DFT-PBEsol run on Sr2YScAg2Se6 (space group Cm) finished: mean Sc-site bond distance (CN = 6) = 2.743 Å
DFT-PBEsol run on ScInSe3 (space group P21/m) finished: mean Sc-site bond distance (CN = 6) = 2.699 Å
DFT-r2SCAN run on monoclinic ScWN3 (space group P21/m, monoclinic) finished: mean Sc-site bond distance (CN = 6) = 2.230 Å
DFT-PBEsol run on monoclinic Ag5ScF8 (space group C2/m, monoclinic) finished: mean Sc-site bond distance (CN = 6) = 2.021 Å
DFT-PBEsol run on monoclinic BaCuScSe3 (space group P21/m, monoclinic) finished: mean Sc-site bond distance (CN = 6) = 2.706 Å
DFT-r2SCAN run on monoclinic Cu2InScO4 (space group P2/m, monoclinic) finished: mean Sc-site bond distance (CN = 6) = 2.135 Å
HSE06+D3 run on monoclinic ScAlCl6 (space group C2, monoclinic) finished: mean Sc-site bond distance (CN = 6) = 2.487 Å